DFT results

- beta-HfNCl, two-dimensional crystal, 1L: PBE+D3(BJ) average nearest-neighbor distance ⟨d_NN⟩ 2.317 angstrom, thickness excluding van der Waals radii 6.224 angstrom, unit-cell parameter a 3.564 angstrom